DFT results

r2SCAN meta-GGA gives a Zn atom (bonded to 4 O; 3.34 Å from the defect) at interstitial H (charge -1; as H on metal; nearest metals Zn at 1.6 Å, Ga at 2.4 Å, Ga at 2.6 Å, Zn at 3.3 Å and Zn at 3.4 Å) in a-InGaZnO4 model prepared by cooling at 270 K/ps (remark: such values missed their lab check; a learned potential made the glass; usually not the lowest form at this charge; includes a lasting rearrangement of the glass) a ⁶⁷Zn quadrupole coupling constant (C_Q) of 28.7 MHz and an EFG asymmetry parameter η of 0.34.